Formula	Functional	Remark	Surface reaction energy ΔE, each adsorbate in its own cell [eV]
reaction Mo(Cp)* + H* → Mo* + CpH* on Mo(111)	RPBE//rev-vdW-DF2	this method puts whole depositions too far uphill	1.51
splitting of CCHCCHCO* into co-products CHCCHC* and CO* on the (0001) face of ruthenium	optB88-vdW//rev-vdW-DF2	not checked against measurements	-0.43